Computed values

intermetallic BaPtCd3 in I4mm, no. 107 (lattice parameters set to BaPtIn3 values) was studied in HSE06 hybrid DFT (remark: without LO-TO splitting), where its highest Γ-point phonon frequency equals 148 cm^-1.
the nickel aluminum germanide NiAlGe in F-43m, no. 216 (uniaxially strained by +1.6% along [110]) was studied in r2SCAN meta-GGA (remark: without LO-TO splitting), where its highest Γ-point phonon frequency equals 294 cm^-1.
Within HISS, intermetallic Mg2ScSn in P4/mmm, no. 123 (remark: without LO-TO splitting) is found to have a highest Γ-point phonon frequency of 278 cm^-1.
the tantalum zinc carbide Ta2ZnC in R-3m, no. 166 was studied in HSE06 hybrid DFT (remark: without LO-TO splitting), where its highest Γ-point phonon frequency equals 705 cm^-1.
ZrWSe2Te2 in P2/m, no. 10 was studied in r2SCAN+rVV10 (remark: without LO-TO splitting), where its highest Γ-point phonon frequency equals 260 cm^-1.
intermetallic Pd3Cu2 in R-3m, no. 166 (at 8 GPa) was studied in EAM (force field) (remark: without LO-TO splitting), where its highest Γ-point phonon frequency equals 254 cm^-1.
the lanthanum tin lead oxide La4SnPb3O4 in I4mm, no. 107 was studied in MACE-MPA-0 (machine-learned potential) (remark: without LO-TO splitting), where its highest Γ-point phonon frequency equals 455 cm^-1.
the iron hafnium silicide Fe4HfSi3 in P4/mmm, no. 123 (under biaxial strain of -3% in the (001) plane, other dimensions fixed) was studied in r2SCAN meta-GGA (remark: without LO-TO splitting), where its highest Γ-point phonon frequency equals 481 cm^-1.
the magnesium mercury zinc selenide MgHg2ZnSe4 in R3m, no. 160 was studied in r2SCAN meta-GGA (remark: without LO-TO splitting), where its highest Γ-point phonon frequency equals 298 cm^-1.
Within optPBE-vdW, intermetallic Y2PdAg in P4/mmm, no. 123 (remark: without LO-TO splitting) is found to have a highest Γ-point phonon frequency of 165 cm^-1.
Within PET-OMat-S (machine-learned potential), the magnesium mercury molybdenum nitride MgHgMo2N4 in P-3m1, no. 164 (remark: without LO-TO splitting) is found to have a highest Γ-point phonon frequency of 724 cm^-1.
Within MACE-MPA-0 (machine-learned potential), Al6P3SbAs2 in Cm, no. 8 (remark: without LO-TO splitting) is found to have a highest Γ-point phonon frequency of 403 cm^-1.
the scandium selenide Sc2Se3 in C2/m, no. 12 was studied in GAM (remark: without LO-TO splitting), where its highest Γ-point phonon frequency equals 269 cm^-1.
Within DFT (PBEsol), BeZn2Te3 in P3m1 (remark: without LO-TO splitting) is found to have a highest Γ-point phonon frequency of 468 cm^-1.
the cesium palladium iodide CsPdI3 in C2/m, no. 12 was studied in SevenNet-0 (machine-learned potential) (remark: doubtful: it relaxed to a cell whose proportions differ from the given one's by over 8%; without LO-TO splitting), where its highest Γ-point phonon frequency equals 177 cm^-1.
Within PET-OMat-S (machine-learned potential), intermetallic ScRuRhGa in F-43m, no. 216 (remark: without LO-TO splitting) is found to have a highest Γ-point phonon frequency of 235 cm^-1.
Within r2SCAN meta-GGA, intermetallic Hf3RuCd2 in P4/mmm, no. 123 (remark: without LO-TO splitting) is found to have a highest Γ-point phonon frequency of 166 cm^-1.
Within MACE-MPA-0 (machine-learned potential), intermetallic TaMo6 in R-3m, no. 166 (ε_biax = +2% in the (0001) plane) (remark: without LO-TO splitting) is found to have a highest Γ-point phonon frequency of 225 cm^-1.
the strontium calcium gold silicide Sr2CaAu3Si6 in C2/m, no. 12 was studied in DFT (PBEsol) (remark: without LO-TO splitting), where its highest Γ-point phonon frequency equals 310 cm^-1.
Within r2SCAN meta-GGA, MgLa2GeO6 in R-3 (remark: without LO-TO splitting) is found to have a highest Γ-point phonon frequency of 725 cm^-1.
the lanthanum bismuth aluminum oxide LaBiAl2O6 in R3, no. 146 (ε_biax = +1% in the (0001) plane) was studied in r2SCAN meta-GGA (remark: without LO-TO splitting), where its highest Γ-point phonon frequency equals 734 cm^-1.
Within PET-MAD-S 1.6+D3(BJ) (machine-learned potential), the scandium aluminum nitride Sc2AlN3 in I4/mmm, no. 139 (at 3 GPa) (remark: without LO-TO splitting) is found to have a highest Γ-point phonon frequency of 753 cm^-1.
intermetallic Pt3Au2Cu in P-3m1, no. 164 was studied in EAM (force field) (remark: without LO-TO splitting), where its highest Γ-point phonon frequency equals 229 cm^-1.
Mg2PbS3 in P-3m1 was studied in DFT (PBEsol) (remark: without LO-TO splitting), where its highest Γ-point phonon frequency equals 339 cm^-1.
Within DFT (PBEsol), full-Heusler Co2FeSi (uniaxially strained by -1.2% along [001]) (remark: without LO-TO splitting) is found to have a highest Γ-point phonon frequency of 332 cm^-1.
Within CHGNet 0.3.0 (machine-learned potential), intermetallic YPd2Cd in P63/mmc, no. 194 (at 9 GPa) (remark: without LO-TO splitting) is found to have a highest Γ-point phonon frequency of 170 cm^-1.
Al2BiSbTe4 in P2/m was studied in PET-OMAD-S (machine-learned potential) (remark: without LO-TO splitting), where its highest Γ-point phonon frequency equals 261 cm^-1.
Within r2SCAN meta-GGA, the yttrium gallium aluminum nitride Y3GaAlN5 in R3m, no. 160 (lattice parameters set to In3GaAlN5 values) (remark: without LO-TO splitting) is found to have a highest Γ-point phonon frequency of 871 cm^-1.
Within DFT (PBEsol), Mg2Be3S2Se3 in R3m (remark: without LO-TO splitting) is found to have a highest Γ-point phonon frequency of 605 cm^-1.
Within SevenNet-l3i5 (machine-learned potential), Cu2ZnSiS2Se2 in Fmm2 (at 6 GPa) (remark: without LO-TO splitting) is found to have a highest Γ-point phonon frequency of 477 cm^-1.
Within rVV10, HfW2S2Se4 in P3m1, no. 156 (remark: without LO-TO splitting) is found to have a highest Γ-point phonon frequency of 332 cm^-1.
Ca4TeSe3 in R-3m, no. 166 was studied in PET-MAD-S 1.6+D3(BJ) (machine-learned potential) (remark: without LO-TO splitting), where its highest Γ-point phonon frequency equals 269 cm^-1.